Simulation summary

1. Y6Al3O (Cmc21): r2SCAN shear modulus 29 GPa, Young's modulus 74 GPa